Simulation summary

Q: What does LAK on r2SCAN geometries give for diamond (Fd-3m) with As on 0.781% of the C sites (1.4×10²¹ cm⁻³) (periodic array of neutral dopants, at the undoped r2SCAN lattice, no spin-orbit coupling) (remark: the same calculation in HSE06 missed its lab check)?
A: The calculated change in the band gap (undoped host with as many electrons in jellium) is -0.007 eV, the optical effective mass (undoped host with as many electrons in jellium) is 0.412 m_e and the unscreened plasma energy (undoped host with as many electrons in jellium) is 2.15 eV.

Q: What does r2SCAN meta-GGA give for Cl:CdSe in the wurtzite (P6₃mc) structure at [Cl] = 4.9×10²⁰ cm⁻³, i.e. 2.78% of the Se sites (periodic dopant array, charge state q = 0, cell fixed to the undoped r2SCAN+rVV10 lattice, no SOC) (remark: the same calculation in HSE06 missed its lab check)?
A: The calculated change in the band gap (undoped host with as many electrons in jellium) is -0.014 eV, the rise of the absorption edge (undoped host with as many electrons in jellium) is 1.230 eV, the optical effective mass (undoped host with as many electrons in jellium) is 0.332 m_e and the unscreened plasma energy (undoped host with as many electrons in jellium) is 1.42 eV.

Q: What does r2SCAN meta-GGA give for hexagonal ZnO (P63mc) with P substituting for 2.78% of the Zn atoms (1.2×10²¹ cm⁻³) (neutral dopants in periodic images, cell of undoped host at r2SCAN, C$_{s}$, no SOC) (remark: the same calculation in HSE06 missed its lab check; another form is close in energy, and other methods may prefer it)?
A: The calculated change in the band gap (undoped host with as many electrons in jellium) is -0.025 eV, the rise of the absorption edge (undoped host with as many electrons in jellium) is 1.335 eV, the optical effective mass (undoped host with as many electrons in jellium) is 0.469 m_e and the unscreened plasma energy (undoped host with as many electrons in jellium) is 1.86 eV.

Task: estimate the LAK on r2SCAN geometries result for tin-doped P6₃mc InN with 1.39% substitution on the indium sublattice (4.5×10²⁰ dopant atoms/cm³) (periodic neutral impurities, r2SCAN lattice of the undoped host, spin-orbit coupling neglected) (remark: the same calculation in HSE06 missed its lab check).
Answer: calculated change in the band gap (undoped host with as many electrons in jellium) -0.009 eV, rise of the absorption edge (undoped host with as many electrons in jellium) 1.274 eV, optical effective mass (undoped host with as many electrons in jellium) 0.325 m_e and unscreened plasma energy (undoped host with as many electrons in jellium) 1.37 eV

Q: What does TASK on r2SCAN geometries give for GaSb (F-43m) with Si on 6.25% of the Ga sites (1.1×10²¹ cm⁻³) (periodic array of neutral dopants, at the undoped r2SCAN+rVV10 lattice, no spin-orbit coupling) (remark: the same calculation in HSE06 missed its lab check)?
A: The calculated change in the band gap (undoped host with as many electrons in jellium) is -0.013 eV.

Q: What does LAK on r2SCAN geometries give for InGaZnO$_{4}$ (R3m) doped with zirconium to 4.9×10²⁰ atoms/cm³ (4% of the indium sites) (Ga and Zn ordered into separate layers, periodic impurities in the neutral charge state, lattice vectors from r2SCAN before doping, SOC off) (remark: the same calculation in HSE06 missed its lab check)?
A: The calculated change in the band gap (undoped host with as many electrons in jellium) is 0.006 eV, the rise of the absorption edge (undoped host with as many electrons in jellium) is 0.773 eV, the optical effective mass (undoped host with as many electrons in jellium) is 0.359 m_e and the unscreened plasma energy (undoped host with as many electrons in jellium) is 1.37 eV.

Task: estimate the LAK on r2SCAN geometries result for Se-doped InSb (F-43m, 2.3×10²⁰ cm⁻³, 1.56% of Sb sites substituted) (periodic dopant array, charge state q = 0, cell fixed to the undoped r2SCAN+rVV10 lattice, no SOC) (remark: the same calculation in HSE06 missed its lab check).
Answer: calculated change in the band gap (undoped host with as many electrons in jellium) -0.003 eV

Q: What does TASK on r2SCAN geometries give for Sn-doped GaP (F-43m, 7.7×10²⁰ cm⁻³, 3.12% of Ga sites substituted) (periodic neutral impurities, r2SCAN lattice of the undoped host, spin-orbit coupling neglected) (remark: the same calculation in HSE06 missed its lab check)?
A: The calculated change in the band gap (undoped host with as many electrons in jellium) is -0.023 eV.

Q: What does LAK on r2SCAN geometries give for Sn-doped BP (F-43m, 6.7×10²⁰ cm⁻³, 1.56% of B sites substituted) (periodic neutral impurities, r2SCAN lattice of the undoped host, spin-orbit coupling neglected) (remark: the same calculation in HSE06 missed its lab check)?
A: The calculated change in the band gap (undoped host with as many electrons in jellium) is -0.005 eV, the optical effective mass (undoped host with as many electrons in jellium) is 0.378 m_e and the unscreened plasma energy (undoped host with as many electrons in jellium) is 1.56 eV.

Task: estimate the TASK on r2SCAN geometries result for cubic SrTiO3 (Pm-3m) with Nb on 3.7% of the Ti sites (6.2×10²⁰ cm⁻³) (periodic array of neutral dopants, at the undoped r2SCAN lattice, no spin-orbit coupling) (remark: the same calculation in HSE06 missed its lab check; forms that distort the whole host were lower).
Answer: calculated change in the band gap (undoped host with as many electrons in jellium) 0.059 eV, optical effective mass (undoped host with as many electrons in jellium) 0.746 m_e and unscreened plasma energy (undoped host with as many electrons in jellium) 1.07 eV

Task: estimate the LAK on r2SCAN geometries result for ZnSe (F-43m) at 6.25% As occupancy of the Se site (1.4×10²¹ As atoms per cm³) (periodic neutral impurities, r2SCAN lattice of the undoped host, spin-orbit coupling neglected) (remark: the same calculation in HSE06 missed its lab check).
Answer: calculated change in the band gap (undoped host with as many holes in jellium) 0.025 eV, rise of the absorption edge (undoped host with as many holes in jellium) 0.437 eV, optical effective mass (undoped host with as many holes in jellium) 0.747 m_e and unscreened plasma energy (undoped host with as many holes in jellium) 1.59 eV

Task: estimate the TASK on r2SCAN geometries result for InAlP$_{2}$:Si (P-4m2, 12.5% of In sites, [Si] = 1.4×10²¹ cm⁻³) (ordered alloy, neutral dopants in a periodic supercell, undoped r2SCAN lattice parameters, without SOC) (remark: the same calculation in HSE06 missed its lab check; the band edge that is followed isn't the host's outermost in this method).
Answer: calculated change in the band gap (undoped host with as many electrons in jellium) -0.070 eV

Q: What does LAK on r2SCAN geometries give for Cd-doped GaSb (F-43m, 2.7×10²⁰ cm⁻³, 1.56% of Ga sites substituted) (periodic dopant array, charge state q = 0, cell fixed to the undoped r2SCAN+rVV10 lattice, no SOC) (remark: the same calculation in HSE06 missed its lab check)?
A: The calculated change in the band gap (undoped host with as many holes in jellium) is -0.003 eV, the rise of the absorption edge (undoped host with as many holes in jellium) is 0.317 eV, the optical effective mass (undoped host with as many holes in jellium) is 0.311 m_e and the unscreened plasma energy (undoped host with as many holes in jellium) is 1.10 eV.

Q: What does LAK on r2SCAN geometries give for I:CdSe in the wurtzite (P6₃mc) structure at [I] = 2.4×10²⁰ cm⁻³, i.e. 1.39% of the Se sites (periodic dopant array, charge state q = 0, cell fixed to the undoped r2SCAN+rVV10 lattice, no SOC) (remark: the same calculation in HSE06 missed its lab check)?
A: The calculated change in the band gap (undoped host with as many electrons in jellium) is -0.001 eV, the rise of the absorption edge (undoped host with as many electrons in jellium) is 0.828 eV, the optical effective mass (undoped host with as many electrons in jellium) is 0.269 m_e and the unscreened plasma energy (undoped host with as many electrons in jellium) is 1.12 eV.

Task: estimate the TASK on r2SCAN geometries result for cubic SrTiO$_{3}$:H (Pm-3m) with H_O on 1.23% of O sites, 6.2×10²⁰ cm⁻³ (periodic neutral impurities, r2SCAN lattice of the undoped host, spin-orbit coupling neglected) (remark: the same calculation in HSE06 missed its lab check).
Answer: calculated change in the band gap (undoped host with as many electrons in jellium) 0.059 eV, optical effective mass (undoped host with as many electrons in jellium) 0.746 m_e and unscreened plasma energy (undoped host with as many electrons in jellium) 1.07 eV

Q: What does LAK on r2SCAN geometries give for Sn-substituted cubic BN (F-43m) ([Sn] = 2.7×10²¹ cm⁻³, 3.12% of B sites) (periodic neutral impurities, r2SCAN lattice of the undoped host, spin-orbit coupling neglected) (remark: the same calculation in HSE06 missed its lab check)?
A: The calculated change in the band gap (undoped host with as many electrons in jellium) is -0.047 eV, the optical effective mass (undoped host with as many electrons in jellium) is 0.448 m_e and the unscreened plasma energy (undoped host with as many electrons in jellium) is 2.86 eV.

Task: estimate the r2SCAN on r2SCAN+rVV10 geometries result for P3̅m1 HfS$_{2}$ with Br at 3.1×10²⁰ cm⁻³ on 1.04% of S sites (neutral dopants periodically arranged in the layered bulk, cell fixed to the undoped r2SCAN+rVV10 one, spin-orbit interaction omitted) (remark: the same calculation in HSE06 missed its lab check).
Answer: calculated change in the band gap (undoped host with as many electrons in jellium) 0.006 eV, optical effective mass (undoped host with as many electrons in jellium) 0.668 m_e and unscreened plasma energy (undoped host with as many electrons in jellium) 0.800 eV

Q: What does r2SCAN on r2SCAN+rVV10 geometries give for 2H-MoTe2 (P63/mmc) with I on 1% of the Te sites (2.6×10²⁰ cm⁻³) (bulk layered crystal, periodic array of neutral dopants, at the undoped r2SCAN+rVV10 lattice, no spin-orbit coupling) (remark: the same calculation in HSE06 missed its lab check)?
A: The calculated change in the band gap (undoped host with as many electrons in jellium) is -0.001 eV.

Task: estimate the r2SCAN meta-GGA result for AlSb (F-43m) at 6.25% C occupancy of the Sb site (1.1×10²¹ C atoms per cm³) (periodic dopant array, charge state q = 0, cell fixed to the undoped r2SCAN+rVV10 lattice, no SOC) (remark: the same calculation in HSE06 missed its lab check).
Answer: calculated change in the band gap (undoped host with as many holes in jellium) 0.034 eV, optical effective mass (undoped host with as many holes in jellium) 0.446 m_e and unscreened plasma energy (undoped host with as many holes in jellium) 1.82 eV

Task: estimate the LAK on r2SCAN geometries result for MgZnO$_{2}$ (Pmc21) with Mo replacing 6.25% of the Mg atoms, i.e. 1.3×10²¹ Mo atoms per cm³ (ordered alloy, periodic array of neutral dopants, at the undoped r2SCAN lattice, site symmetry 1, no spin-orbit coupling) (remark: the same calculation in HSE06 missed its lab check; another form is close in energy, and other methods may prefer it).
Answer: calculated change in the band gap (undoped host with as many electrons in jellium) -0.011 eV, rise of the absorption edge (undoped host with as many electrons in jellium) 1.085 eV, optical effective mass (undoped host with as many electrons in jellium) 0.504 m_e and unscreened plasma energy (undoped host with as many electrons in jellium) 1.90 eV

Task: estimate the HSE06 on r2SCAN geometries result for InAs (F-43m) at 6.25% Hg occupancy of the In site (1.1×10²¹ Hg atoms per cm³) (periodic dopant array, charge state q = 0, cell fixed to the undoped r2SCAN+rVV10 lattice, no SOC) (remark: this method missed its lab check).
Answer: calculated change in the band gap (undoped host with as many holes in jellium) -0.011 eV, rise of the absorption edge (undoped host with as many holes in jellium) 0.585 eV, optical effective mass (undoped host with as many holes in jellium) 0.478 m_e and unscreened plasma energy (undoped host with as many holes in jellium) 1.79 eV

Q: What does r2SCAN meta-GGA give for AlAs (F-43m) with Be on 6.25% of the Al sites (1.4×10²¹ cm⁻³) (periodic array of neutral dopants, at the undoped r2SCAN lattice, no spin-orbit coupling) (remark: the same calculation in HSE06 missed its lab check)?
A: The calculated change in the band gap (undoped host with as many holes in jellium) is 0.049 eV, the optical effective mass (undoped host with as many holes in jellium) is 0.583 m_e and the unscreened plasma energy (undoped host with as many holes in jellium) is 1.80 eV.

Task: estimate the LAK on r2SCAN geometries result for I:CdSe in the wurtzite (P6₃mc) structure at [I] = 4.9×10²⁰ cm⁻³, i.e. 2.78% of the Se sites (periodic dopant array, charge state q = 0, cell fixed to the undoped r2SCAN+rVV10 lattice, no SOC) (remark: the same calculation in HSE06 missed its lab check).
Answer: calculated change in the band gap (undoped host with as many electrons in jellium) -0.003 eV, rise of the absorption edge (undoped host with as many electrons in jellium) 1.157 eV, optical effective mass (undoped host with as many electrons in jellium) 0.337 m_e and unscreened plasma energy (undoped host with as many electrons in jellium) 1.41 eV

Task: estimate the r2SCAN meta-GGA result for P-doped CdTe (F-43m, 9.0×10²⁰ cm⁻³, 6.25% of Te sites substituted) (periodic dopant array, charge state q = 0, cell fixed to the undoped r2SCAN+rVV10 lattice, no SOC) (remark: the same calculation in HSE06 missed its lab check).
Answer: calculated change in the band gap (undoped host with as many holes in jellium) 0.028 eV, rise of the absorption edge (undoped host with as many holes in jellium) 0.413 eV, optical effective mass (undoped host with as many holes in jellium) 0.644 m_e and unscreened plasma energy (undoped host with as many holes in jellium) 1.39 eV